First-principles data

Calculations on ThB6 (Pm-3m, #221) with r2SCAN with spin–orbit coupling (remark: The undoped crystal's own electrons and holes change the coefficient by 10 μV/K or more up to 10²¹ per cm³ at 300 K, up to 10²¹ at 600 K and up to 10²¹ at 900 K, and the second set's often at heavier doping and lower temperature too. Those values, of which some even have their sign reversed, hang on the overlap, and on giving electrons and holes the same relaxation time. r2SCAN can close a real gap) yield a undoped Seebeck coefficient with scattering by density of states (300 K) of 6 μV/K, a undoped Seebeck coefficient with scattering by density of states (600 K) of 11 μV/K and a undoped Seebeck coefficient with scattering by density of states (900 K) of 17 μV/K. With r2SCAN, we obtain for HfSnSi2O7 (C2, #5) (remark: signs depend on the cell's orientation) a Pockels coefficient (r41) of 11.7 pm/V, a Pockels coefficient (r61) of -9.80 pm/V, a Pockels coefficient (r22) of -5.91 pm/V, a Pockels coefficient (r43) of -2.44 pm/V, a Pockels coefficient (r32) of -2.32 pm/V and a Pockels coefficient (r12) of -2.29 pm/V. With r2SCAN+U, we obtain for FeAu2F8 (P21/c) (remark: has imaginary modes) a most imaginary phonon frequency of -126 cm-1. With r2SCAN, we obtain for SrAu2S4 (I4_1/a, #88) an electron Frohlich coupling of 0.713, an electron polaron binding of 14 meV, an electron polaron mass of 1.2 m_e, a hole Frohlich coupling of 0.908, a hole polaron binding of 18 meV and a hole polaron mass of 1.9 m_e. Calculations on GaAl2P3 (Cc) (at 300 K) with r2SCAN yield a cubic forces at classical thermal displacements percent of harmonic of 16 and a four phonon percent of heat carrying phonons scattering of 5. With r2SCAN, we obtain for CaAlO(BO3) (Ccc2, #37) a strongest Raman line of 503 cm-1, a strongest Raman line percent of area of 18, a strongest Raman line efficiency of 10 ×10⁻⁹ per cm per sr, a total Raman efficiency of 56 ×10⁻⁹ per cm per sr and a mean electronic permittivity of 2.55. Calculations on Zn2SnSiN4 (Pmn2_1, #31) (temp. 600 K) with r2SCAN yield a frequency below which heat is carried (50%) of 70 cm-1 and a frequency below which heat is carried (90%) of 115 cm-1. With r2SCAN+U and HSE06, we obtain for K2Fe(SO4)2·2H2O (P-1, #2) an electronic permittivity of 2.36, an ionic permittivity of 3.73, a refractive index of 1.54, a birefringence of 0.050, a reflectance below the gap of 0.045 and an electronic polarisability of 16.5 Å³ per formula unit. Calculations on InS (P-6m2) with HSE06 with spin–orbit coupling yield a undoped conductivity over relaxation time (a, 900 K) of 0.00011 ×10¹⁸ per Ω m s and a undoped conductivity over relaxation time (c, 900 K) of 0.00021 ×10¹⁸ per Ω m s. Calculations on MgNb3O8 (Cm, #8) with PBEsol+U yield an electronic permittivity of 5.15, an ionic permittivity of 23.8, a refractive index of 2.27, a birefringence of 0.080, a reflectance below the gap of 0.151 and an electronic polarisability of 22.3 Å³ per formula unit. With HSE06 with spin–orbit coupling, we obtain for hole-type charge carriers in SnTaF7 (P2_1/m, #11) a highest power factor over relaxation time (300 K) of 16 ×10¹⁰ W/(m K² s), a highest power factor over relaxation time (600 K) of 23 ×10¹⁰ W/(m K² s) and a highest power factor over relaxation time (900 K) of 25 ×10¹⁰ W/(m K² s). Calculations on hole-type charge carriers in cubic LaAlO3 (Pm-3m, #221) with HSE06 with spin–orbit coupling yield a highest power factor over relaxation time (300 K) of 37 ×10¹⁰ W/(m K² s), a highest power factor over relaxation time (600 K) of 86 ×10¹⁰ W/(m K² s) and a highest power factor over relaxation time (900 K) of 120 ×10¹⁰ W/(m K² s).